Calculated properties

r²SCAN run on ordered HgS₀.₈Te₀.₂ (space group I4̄m2), (100) biaxial strain, ε = +2% finished: energy relative to the unstrained structure = 5.114 meV per atom, average of the two in-plane principal stresses (tension taken as positive) = 1.516 GPa
MACE-MPA-0 (machine-learned potential) run on MoY₆O₁₂ (space group R3̄) finished: VRH shear modulus G = 60.39 GPa, isotropic Young's modulus in the Voigt–Reuss–Hill (VRH) scheme = 157.8 GPa, C11 = 208.6 GPa, C12 = 107.5 GPa, C13 = 86.89 GPa, C33 = 244.2 GPa
PET-OMat-S (machine-learned potential) run on WMnSb₂ (space group P3̄m1) (remark: without LO-TO splitting) finished: highest optical phonon frequency at Γ = 183 1/cm
PW91 run on Si₄C (space group Imma) (remark: doubtful: it includes the strain energy of another functional's geometry) finished: ΔEf = 0.5 eV/atom
LDA run on SnRuSr₂O₆ (space group I4/m) finished: N(E) within ~0.2 eV of EF = 0.511 states/eV per atom, electron spin polarization in an energy window around EF = -92.68 %, maximum spin magnetic moment on a single atom = 1.340 μB
PBE0@PBE run on Al₄Ga₂AsPSb₄ (space group P3m1), (0001) biaxial strain, ε = -1.6% finished: calculated bandgap energy = 1.4 eV
GGA-PBEsol run on NbTiC₂ (space group Imma) finished: cell volume per atom = 10 Å³/atom
GGA-PBEsol run on ordered In₀.₅Al₀.₅N (space group Cm) finished: smallest separation between any indium atom and another atom = 2.086 Å
r²SCAN run on rhombohedral Sb (space group R3̄m) finished: wavenumber of the lowest-lying optical phonon at the Brillouin zone centre (negative if imaginary) = 112.3 1/cm
AM05 run on ordered Cs₀.₅Rb₀.₅Cl (space group P4/mmm) finished: calculated Eg^dir = 4.880 eV
r²SCAN run on Ga₇PSb₆ (space group R3m) finished: cell volume per atom = 28 Å³/atom
GGA-PBEsol run on Zr₅CN₄ (space group R3̄m), 4 GPa finished: lattice parameter a = 3.226 Å, lattice parameter c = 39.39 Å, mass density = 7.356 g/cm^3, mean distance to the closest neighbouring atom = 2.271 Å, shortest N nearest-neighbour distance = 2.264 Å, distance from N to its farthest first-shell neighbor = 2.307 Å
GGA-PBE run on GeSiO4 (space group Fmmm), at 6 GPa (remark: doubtful) finished: lattice parameter a = 5.436 Å, mean distance to the closest neighbouring atom = 1.644 Å
GGA-PBE run on RbO₃I (space group R3m) finished: wavenumber of the lowest-lying optical phonon at the Brillouin zone centre (negative if imaginary) = 66.67 1/cm, relative permittivity εr (electronic contribution, averaged over directions) = 3.375, orientationally averaged refractive index in the long-wavelength limit = 1.837, extraordinary minus ordinary refractive index = -0.135
PET-MAD-S 1.6 (machine-learned potential) run on Ta₃Hf₂C₅ (space group C2/m) finished: VRH shear modulus G = 148.9 GPa, isotropic Young's modulus in the Voigt–Reuss–Hill (VRH) scheme = 370.8 GPa
GGA-PBEsol run on SnCs₂Br₃I₃ (space group Fmm2), +3% [001]/[010] shear strain finished: energy relative to the unstrained structure = 0.758 meV per atom, shearing stress (τ) = 0.207 GPa